Simulation summary

TiN(001) on B-type pentoxide-type Ta$_{2}$O$_{5}$(100) by r2SCAN+rVV10 (remark: this method failed a lab check: a work of adhesion's change between two substrates) -> work of separation (WoS) 1.04 J/m2, min(W$_{sep}$, 2γ_metal) 1.04 J/m2, wetting angle θ 115 degrees
BaO(100)/Sr$_{4}$P$_{2}$O(001) interface by r2SCAN+rVV10 -> work of interfacial separation 0.641 J/m2, minimum distance across the interface d$_{min}$ 2.47 angstrom, interfacial dipole -1.62 eV
MgS(100)/CdP$_{2}$(100), fit 2 by r2SCAN+rVV10 with HSE06 band edges -> VBM of MgS relative to CdP$_{2}$ -1.48 eV, CBM of MgS relative to CdP$_{2}$ 0.235 eV
film of cubic La(100) on rhombohedral Al$_{2}$O$_{3}$(11$\bar{2}$3) by r2SCAN+rVV10 with HSE06 band edges (remark: this method failed a lab check: a barrier's change between two metals on one substrate) -> Schottky barrier Φ$_{n}$ 3.33 eV, Schottky barrier Φ$_{p}$ 4.86 eV
Rh(001) on orthorhombic perovskite-type SrHfO$_{3}$(001) by r2SCAN+rVV10 -> equilibrium interfacial distance d$_{0}$ 1.55 angstrom
hexagonal Si$_{3}$N$_{4}$(0001)/Bi$_{2}$Te$_{3}$(0001) by r2SCAN+rVV10 with HSE06 band edges -> VBM of Si$_{3}$N$_{4}$ relative to Bi$_{2}$Te$_{3}$ 0.227 eV, CBM of Si$_{3}$N$_{4}$ relative to Bi$_{2}$Te$_{3}$ 5.76 eV
HfN(100)/hexagonal GaN(10$\bar{1}$0) interface by r2SCAN+rVV10 -> minimum distance across the interface d$_{min}$ 2.09 angstrom, interfacial dipole -2.55 eV
Im-3m Mo(110) on C2/m NbAs2(10-1) by r2SCAN+rVV10 -> work of interfacial separation 2.98 J/m2, minimum distance across the interface d$_{min}$ 2.43 angstrom, contact potential difference V$_{CPD}$ -0.380 eV
TaSi2 on InGaP2(110) by r²SCAN -> areal energy density of the interface 1.46 J/m2
RhSi/Si(001) by r2SCAN with HSE06 band edges -> Schottky barrier Φ$_{n}$ 0.662 eV, Schottky barrier Φ$_{p}$ 0.457 eV; vs lab value: RhSi on Si: Schottky barrier for electrons 0.74 eV (n-type Si), Schottky barrier for holes 0.34 eV (p-type)
PrNbO$_{4}$(110)/BaO$_{2}$(001) interface by r2SCAN+rVV10 -> work of interfacial separation 0.736 J/m2, minimum distance across the interface d$_{min}$ 2.36 angstrom, interfacial dipole -0.318 eV
SiO$_{2}$(101) [P4$_{1}$2$_{1}$2]/MgCl$_{2}$(0001) interface by r2SCAN+rVV10 -> work of interfacial separation 0.533 J/m2, minimum distance across the interface d$_{min}$ 1.85 angstrom, interfacial dipole 0.935 eV
YSF(10$\bar{1}$0)/orthorhombic CsPbBr$_{3}$(010) by r2SCAN+rVV10 with HSE06 band edges -> VBM of YSF relative to CsPbBr$_{3}$ -1.09 eV, CBM of YSF relative to CsPbBr$_{3}$ 0.773 eV
L12 AlNi$_{3}$ by r²SCAN -> V/N 11.0 A^3/atom
junction between KNbO$_{3}$ and KTa$_{0.25}$Nb$_{0.75}$O$_{3}$ on KTa$_{0.25}$Nb$_{0.75}$O$_{3}$(001) by a dielectric-dependent hybrid + SOC (remark: this method failed a lab check: barrier for electrons) -> CBM of KTa$_{0.25}$Nb$_{0.75}$O$_{3}$ relative to KNbO$_{3}$ 0.0824 eV
Fm-3m Au(111) on P2/c LuTaO4(010) by r2SCAN+rVV10 (remark: this method failed a lab check: work of separation) -> work of interfacial separation 0.485 J/m2